crystal, case, theory, remark, harmonic wavenumber (intensity-weighted mean) [cm-1]
"hydroxylated α-cristobalite SiO2(101) (single silanols, 4.9 OH/nm²)", "band of the antisymmetric deformation of CH3 bonded to O (4 modes per cell) at the reacting site after the step O-Hf(OMe)3* + H2S → O-Hf(OMe)2(SH)* + MeOH (earlier: Hf(OMe)4 monomer binds at O-H and loses OMe as MeOH), 1.6 nm² surface cell", rev-vdW-DF2, such values missed their lab check in r2SCAN+rVV10; the product may have lower forms, 1440